First-principles data

Formula; Symmetry; Case; Theory; Specific surface energy [J/m²]
LiAl2TaW2N6; Cmcm; (010) surface; DFT (r2SCAN); 2.6
Ca4NiO6(01-12) surface; R-3c; without spin polarization; DFT (r2SCAN); 1.4